Calculated properties

formula & system & functional & remark & formation energy referenced to gas-phase H$_{2}$O, CH$_{4}$ and H$_{2}$ [eV] \\
\hline
COOH adsorbed on the MeCp-precovered Rh(211) surface (1.7 MeCp/nm²) & supercell area of 1.78 nm² & r2SCAN+rVV10//rev-vdW-DF2 & the same calculation in rev-vdW-DF2 missed its lab check on clean surfaces; the layer has a lower arrangement that the search missed; the slab's lower magnetic state isn't used & 0.93 \\